{"formula": "wurtzite ZnO", "sg": "P63mc", "case": "Au substituting for Zn, 1 in 18", "xc": "DD-r2SCANH", "remark": "doubtful", "calculated width of the largest electronic gap close to EF [eV]": 1.861, "experimental value": "undoped ZnO (wurtzite, P63mc): band gap 3.2 eV"}
{"formula": "PdRhSc2", "sg": "P4/mmm", "case": "(110) surface, 6.8 Å thick film", "xc": "HSE06", "workfunction [eV]": 3.83}
{"formula": "Ge2Si7C", "sg": "R3m", "case": "neutral vacant silicon site (site 5 of 7), supercell size: 30 atoms", "xc": "GFN1-xTB (tight binding)", "D(E) averaged from about 0.4 eV below to about 0.4 eV above EF [states/eV per atom]": 0.334}
{"formula": "Al4ScY", "sg": "F-43m", "xc": "r2SCAN+SOC", "D(E) averaged from about 0.4 eV below to about 0.4 eV above EF [states/eV per atom]": 0.511}
{"formula": "Y3RhAl3Sn2", "sg": "P31m", "xc": "PBEsol", "D(E) averaged from about 0.4 eV below to about 0.4 eV above EF [states/eV per atom]": 0.344}
{"formula": "Cu3AgLa2As4", "sg": "P-4m2", "case": "neutral vacant arsenic site (site 3 of 3), supercell size: 30 atoms", "xc": "r2SCAN+D3(BJ)-ATM", "D(E) averaged from about 0.4 eV below to about 0.4 eV above EF [states/eV per atom]": 0.268}
{"formula": "Ba6ZnIn3Ge4", "sg": "C2", "xc": "HSE06", "remark": "doubtful: it includes the strain energy of another functional's geometry", "heat of formation [eV/atom]": -0.56}
{"formula": "BaPd2Sb2", "case": "(100) film, about 7 Å thick, with Cu for the outermost Pd", "xc": "optB88-vdW", "workfunction [eV]": 3.89}
{"formula": "In4Rh5Nb", "sg": "P4/mmm", "xc": "PBEsol", "volume per atom [Å^3/atom]": 16.1}
{"formula": "ordered CaAl0.75Ga0.25AsO", "sg": "Cm", "xc": "r2SCAN+D3(BJ)", "remark": "doubtful: it includes the strain energy of another functional's geometry", "excess enthalpy over a mechanical mixture of P63mc CaAlAsO and P63mc CaGaAsO [meV per atom]": 0.813}
{"formula": "1T-TaS2", "case": "iodine on the sulfur site, I doping level: 25%", "xc": "rVV10", "D(E) averaged from about 0.4 eV below to about 0.4 eV above EF [states/eV per atom]": 0.578}
{"formula": "CeCoGeH", "sg": "P4/nmm", "case": "(101) surface, 10.4 Å film", "xc": "HISS", "workfunction [eV]": 4.08}
{"formula": "TlHgInBr5Cl", "sg": "P1", "xc": "r²SCAN", "volume per atom [Å^3/atom]": 34.6}
{"formula": "Rh4CoNi4", "sg": "I4/mmm", "xc": "r²SCAN", "magnetization M [Bohr magnetons per atom]": 0.90}
{"formula": "CoCsC4O4", "sg": "I-4", "xc": "HISS", "calculated width of the largest electronic gap close to EF [eV]": 5.563, "calculated E_LUMO − E_HOMO [eV]": 5.563}
{"formula": "Pt2K3O4", "sg": "Cmcm", "case": "neutral vacant platinum site (site 1 of 2), 36-atom host supercell, chemical potentials taken from the elemental phases", "xc": "HSE06", "remark": "doubtful: it includes the strain energy of another functional's geometry", "defect formation energy [eV]": 2.79}